surface-hydroxylated α-Al2O3(0001) with bridge-bonded OH at an areal density of 15.3 nm⁻², band of the bend of OH bonded to two Al (mixed with the wag of CH2 bonded to C and Ru; the 2nd highest in wavenumber of 3 such; one mode per cell) at the reacting site after the step Ru(dmbd)(CO)3 → Ru(dmbd)(CO)2* + CO (dmbd = 2,3-dimethylbutadiene), 1.4 nm² cell
functional: r2SCAN+rVV10
remark: the product may have lower forms
portion of the band attributable to the stated motion: 53 %

(110)-oriented silicon with hydrogen surface termination outside the reaction site, band of the wag of AsH2 bonded to Ge (mixed with the bend of GeH bonded to Ge and two Si; rock of AsH2 bonded to Ge; one mode per cell) at the reacting site after the step AsH3(g) → AsH2* + H* (at two bonded surface atoms (bare Ge and bare Ge)), 1.3 nm² cell
functional: r2SCAN+rVV10
remark: the product may have lower forms
portion of the band attributable to the stated motion: 44 %

adsorbate-free Mo(110), band of the rock of CH2 bonded to C and three Mo (one mode per cell) at the reacting site after the step Et* → CH2=CH2* + H* (earlier: Et is adsorbed alone), 1.1 nm² cell
functional: r2SCAN+rVV10
remark: the product may have lower forms
portion of the band attributable to the stated motion: 63 %

low-cristobalite SiO2(101) (single-silanol coverage: 4.9 nm⁻²), band of the bend of CH bonded to two C and Hf (mixed with the bend of OH bonded to Si; skeletal bend at CH bonded to two C and Hf; the 5th highest in wavenumber of 5 such; 9 modes per cell) at the reacting site after the step O-Hf(C5H5)2Cl* + H2O → O-Hf(C5H5)2(OH)* + HCl (earlier: HfCp2Cl2 binds at O-H and loses Cl as HCl), 1.6 nm² cell
functional: r2SCAN+rVV10
remark: the product may have lower forms
portion of the band attributable to the stated motion: 68 %

fluorinated monoclinic HfO2(-111), with 18.3 F per nm², band of the Hf-F stretch of F bonded to three Hf (mixed with the skeletal bend at Hf bonded to four F and three O; skeletal bend at Hf bonded to five F and three O; 3 modes per cell), 1.3 nm² cell
functional: r2SCAN+rVV10
remark: less sure, as it couples to atoms that were held
portion of the band attributable to the stated motion: 24 %